First-principles data

HfTiNiSi2 (space group I-4m2), (100) surface, 5.7 Å film
functional: PET-OMat-S+D3(BJ) (machine-learned potential)
specific surface energy: 2.3 J m-2